PbCd3Se4 (I-42m) by SOGGA → elastic constant C33 53.88 GPa, elastic constant C44 3.20 GPa, isotropic Poisson ratio (VRH) 0.450, longitudinal acoustic velocity (polycrystalline average) 3.036 km s⁻¹, transverse wave speed cT in a polycrystalline solid 0.919 km s⁻¹, θD from elastic constants 99.91 K
SC16 gallium monoarsenide (Pa-3, No. 205), Bi-for-As substitution, 1 in 16 by r2SCAN → substitution energy E_sub 1.09 eV
full-Heusler FeCo2Ga(110) surface, 4.0 Å film by PBEsol → mean nearest-neighbor separation 2.347 Å, extent of the slab's atomic coordinates along the surface normal 2.431 Å, minimum atomic pair distance r_min 2.307 Å
tetragonal UFeGa5 (P4/mmm, No. 123), neutral Ga vacancy (12-fold site), 28-atom cell by PBEsol → electronic DOS in a window of about ±0.4 eV centered on the Fermi energy 1.072 states/eV per atom, spin polarization near EF 30.33 %, total spin moment ms of the cell 5.662 μB, maximum site-projected spin moment 1.501 μB